DFT results

* Ga3BP3Sb (Amm2): GW (G0W0@PBE) calculated E$_g$ (direct) 1.455 eV
* CsCdClBr$_2$ (No. 11): ωB97X calculated E$_g$ (direct) 8.927 eV